Q: What does PBEsol give for MoTiNa2O6 (R3) (biaxially strained by +3% in the (0001) plane)?
A: The strain perpendicular to the (0001) plane is -1.579 %.

Q: What does HSE06 give for cubic CsRe$_{2}$O$_{6}$ (Fd$\bar{3}$m)?
A: The calculated energy gap is 0.00 eV.

Task: estimate the r²SCAN result for rock-salt ScBi (Fm$\bar{3}$m) (+1% uniaxial strain along [111]).
Answer: cell volume per atom 27.3 Å^3/atom

Q: What does PET-OMat-S (machine-learned potential) give for orthorhombic PtAgCuAl (Pmmm)?
A: The E$_{f}$ is -0.37 eV atom⁻¹.

Task: estimate the LDA result for monoclinic Zr$_{2}$NbCN$_{2}$ (Cm) (Cm order with 44% unlike pairs).
Answer: calculated energy gap 0.00 eV

Task: estimate the TPSS result for cubic ReO$_{3}$ (+0.5% biaxial strain in the (110) plane) (remark: doubtful).
Answer: DOS within ~0.2 eV of E$_{F}$ 0.228 states/eV per atom

Task: estimate the SevenNet-l3i5 (machine-learned potential) result for tetragonal Co$_{15}$Al$_{4}$ (P4/mmm) (-2% biaxial strain in the (001) plane).
Answer: cell volume per atom 11.5 Å^3/atom

Q: What does PBE give for LaPbAlNbO6 (F-43m)?
A: The cell volume per atom is 12.3 Å^3/atom.

Task: estimate the PBE result for orthorhombic Hf$_{2}$ZrNbO$_{8}$ (Pmm2) (-0.75% biaxial strain in the (001) plane).
Answer: unit-cell parameter a 3.565 angstrom, b 3.565 angstrom, c-axis length 10.44 angstrom, mass per unit volume 8.375 g/cc, ⟨d$_{NN}$⟩ 2.053 angstrom and shortest Nb–X distance (X in the first shell) 2.035 angstrom

Q: What does PBE+D3(BJ) give for tetragonal CuAlO$_{2}$ (P4/mmm)?
A: The E$_{f}$ is -1.33 eV atom⁻¹.

Q: What does revPBE give for orthorhombic Si$_{4}$CGe$_{3}$ (Amm2) (-1% uniaxial strain along [010])?
A: The DOS within ~0.2 eV of E$_{F}$ is 0.109 states/eV per atom.

Q: What does PBEsol give for rhombohedral NaLiNb$_{2}$O$_{6}$ (R3) (at 6 GPa)?
A: The volume strain ε$_{V}$ is -4.708 %.